First-principles data

Formula; Symmetry; System; Theory; Remark; Result
GaInO₄Zn; P2/m; vacancy–hydrogen complex (V_In–Hᵢ), Ga and Zn ordered in rows, charge -1, spin 1/2, on the In site with 6 O at a mean 2.19 Å, about Cs symmetry, nucleus: In with 6 O at 2.12 to 2.27 Å, 3.99 Å from the atom with the most spin, mean of 2 alike; hybrid DFT (HSE06); the isotropic part lacks core polarization; "¹¹⁵In isotropic hyperfine constant -3.30 MHz; anisotropic ¹¹⁵In hyperfine interaction constant b (A∥ = a + 2b) 0.25 MHz"
the aqueous cleavage of the Si-O bond of Si(CH3)2(OH)-OSiH3 (a cluster model of a low-k organosilicate) by HF; -; 3 further explicit waters, etchant at 1 mol/L, associative path; LC-ωPBE-D3(BJ)/SMD//B3LYP-D4; this method missed its lab check; "activation free energy at 25 °C (largest rise from the reactants or any earlier minimum) 85.0 kJ/mol; log10 k (Eyring, per bond, k in s⁻¹, 25 °C, 1 M etchant) -2.1"
amorphous SiO2 with one OH group to six Si (modelled as Si36O75H6); -; one HF molecule, at one cell's lowest site, centred 2.51 Å from the nearest atom of the undisturbed glass, closest contact H to O 1.81 Å, at rest; r2SCAN+rVV10; the glass is a bond-switching model; "atoms-in-molecules (AIM) net molecular charge -0.02 e; bond length of the molecule 0.950 Å; max. glass-atom displacement 0.91 Å; distortion energy of the glass matrix 0.11 eV"
Si substituting for Ni at the Σ3 (111)[1-10] symmetric tilt grain boundary in CsCl-type NiAl; -; 1.76 solute atoms per nm²; DFT (r2SCAN); -; "d_min(Si-Ni) 2.20 Å; d_min(Si-Al) 2.53 Å; q_Bader(Si solute) -1.32 e; grain boundary expansion relative to the clean boundary, measured along the boundary normal 0.05 Å"
beta-Si3N4; P63/m; interstitial N, charge +2, spin 1/2, about Cs symmetry, nucleus: Si with 4 N at 1.68 to 1.94 Å, 2.48 Å from the atom with the most spin; DD-PBE0 on HSE06 geometries; the isotropic part lacks core polarization; "²⁹Si isotropic hyperfine coupling constant -39.7 MHz; b(²⁹Si) (A∥ = a + 2b) -7.97 MHz"
BN; F-43m; C on N's site next to O on N's site, charge 0, atom: O with 4 B at 1.59 to 1.74 Å, part of the defect; r2SCAN ΔSCF; such values missed their lab check; "O 1s core-level shift with respect to O_N in the +1 charge state -0.87 eV; initial-state contribution to the O 1s core-level shift relative to substitutional O on the N site in charge state +1 -0.87 eV; final-state contribution to the O 1s core-level shift relative to O on the N site in charge state +1 0.00 eV"
AbA AbA-stacked MoS₂ bilayer at 0° twist; -; at 0.5 GPa vertical pressure, sites listed from the bottom up, capitals for anions; DFT (LDA); not checked against measurements; "generalized stacking fault energy (enthalpy) relative to AbA BcB 89.24 meV per unit cell; interlayer separation measured between the facing planes of atoms 3.559 Å"
c-In₂O₃; -; fluorine–fluorine complex (F_O–Fᵢ), charge +1, spin 1/2, about C1 symmetry, nucleus: F with 3 In at 2.16 to 2.31 Å, 1 O at 2.39 Å and 1 F at 2.41 Å, part of the defect, 2.39 Å from the atom with the most spin; PBEsol on HSE06 geometries; in a test radical the isotropic part was over 25% off the all-electron value; "a_iso(¹⁹F) 1.06 MHz; anisotropic hf coupling A_aniso of ¹⁹F (A∥ = A_iso + 2A_aniso) 65.8 MHz"
low quartz (O₂Si); -; hafnium–hydrogen complex (Hf_Si–Hᵢ), total spin moment of 1 μB in the 0 charge state and 0 μB in the -1 charge state, with a metastable structure in the -1 charge state; HISS; "one charge is never the lowest (negative U); this method missed its lab check"; "(0/−) thermodynamic transition level above the valence band edge 5.12 eV; (0/−) thermodynamic transition level below the conduction band edge 3.86 eV"
bare Pt(111); -; "reaction MoCl5 → MoCl4* + Cl* at a full inhibitor layer of acetylacetone (enol) (bound by Hacac → C5H7O2* + ½ H2; 2.4 per nm²), less one molecule per cell,, 1.67 nm² cell, gas at 10 Pa"; transition-state theory on rev-vdW-DF2//r2SCAN+rVV10; "not checked against measurements; its electronic state is in doubt; the product can fall back, so it assumes a further step that takes 1 s; with estimated vibrations"; "log10(net TOF / s⁻¹) at 250 °C, without competing reactions -0.4; log10(net TOF / s⁻¹) at 400 °C, without competing reactions -0.1; log10(net TOF / s⁻¹) at 550 °C, without competing reactions -0.5"
gas-phase ion-pair formation e⁻ + HfBr(NMe2)2 → Hf(NMe2)2⁺ + Br⁻ + e⁻; -; -; PBE0-D3(BJ)//ωB97X-D3(BJ); not checked against measurements; thermodynamic energy threshold E_thr at 0 K 7.01 eV
θ-NTa; -; monocrystalline with (101̄0) top facet, current flow along [0001], zero surface specularity; r2SCAN + a Boltzmann size-effect model; "not checked against measurements; its bulk resistivity comes from a calculation that missed its lab check"; "resistivity at 295 K for a film thickness of 5 nm 360 μΩ cm; resistivity at 295 K for a film thickness of 10 nm 226 μΩ cm; resistivity at 295 K for a film thickness of 20 nm 149 μΩ cm"
pristine TiN(100); -; trimethylamine adsorbed, A = 1.16 nm² per cell; RPBE//r2SCAN+rVV10; not checked against measurements; adsorption energy for molecular (undissociated) adsorption, negative if favourable 0.08 eV
gas-phase reaction W(NEtMe)6 → W(NEtMe)5 + NEtMe; -; -; r2SCAN-D4//PBE0-D3(BJ); not checked against measurements; BDE at 298 K 211.2 kJ/mol
zinc blende Zn0.67Mg0.33O with uncompensated vacancies on 2.08% of the O sites; -; cell and ions relaxed to zero stress, single Zn₃₂Mg₁₆O₄₇ SQS cell; DFT (r2SCAN); not checked against measurements; a-axis length 4.539 Å
gaseous ReH3⁻; -; anion of: rhenium trihydride; ωB97M-V//ωB97X-D3(BJ); the ion may have a lower form; ground state multiplicity M 4